Simulation summary

With r2SCAN, we obtain for the scandium tin arsenide Sc$_{6}$Sn$_{2}$As (space group P-62m) a resistivity times mean free path along worst axis of 37.2 ×10⁻¹⁶ Ω m² and a spin polarisation of current of 31 %.
Calculations on SrCa$_{3}$Zn$_{8}$ intermetallic (space group P3m1) with r2SCAN yield a resistivity times mean free path along worst axis of 20.1 ×10⁻¹⁶ Ω m².
With r2SCAN, we obtain for ScPd$_{4}$Zn$_{3}$ intermetallic (space group R-3m) a resistivity times mean free path along worst axis of 12.4 ×10⁻¹⁶ Ω m².
Calculations on Fe$_{14}$RhIr intermetallic (space group P4/mmm) with r2SCAN yield a resistivity times mean free path along worst axis of 11.0 ×10⁻¹⁶ Ω m² and a spin polarisation of current of 40 %.
Calculations on CuZn$_{2}$ intermetallic (space group Cmcm) with r2SCAN yield a resistivity times mean free path along worst axis of 8.62 ×10⁻¹⁶ Ω m².
Calculations on V3Fe2Ga2 (space group R-3m) with r2SCAN yield a resistivity times mean free path along worst axis of 68.1 ×10⁻¹⁶ Ω m².
Calculations on Sr$_{2}$AgBi intermetallic (space group P4/mmm) with r²SCAN+rVV10 yield a resistivity times mean free path along worst axis of 62.3 ×10⁻¹⁶ Ω m².
Calculations on La2CoGaBi (space group P4/mmm) with r²SCAN+rVV10 yield a resistivity times mean free path along worst axis of 24.3 ×10⁻¹⁶ Ω m².
Calculations on Pd$_{6}$ZnAl intermetallic (space group P4/mmm) with r2SCAN yield a resistivity times mean free path along worst axis of 9.08 ×10⁻¹⁶ Ω m².
With r²SCAN+rVV10, we obtain for La$_{6}$P$_{3}$OS$_{2}$ (space group C2/m) a resistivity times mean free path along worst axis of 26.6 ×10⁻¹⁶ Ω m².
With r²SCAN+rVV10, we obtain for the yttrium manganese antimonide Y$_{6}$MnSb$_{2}$ (space group P-62m) a resistivity times mean free path along worst axis of 97.4 ×10⁻¹⁶ Ω m² and a spin polarisation of current of 36 %.
With r2SCAN, we obtain for VCo3 (space group P63/mmc) a resistivity times mean free path along worst axis of 18.0 ×10⁻¹⁶ Ω m² and a spin polarisation of current of -46 %.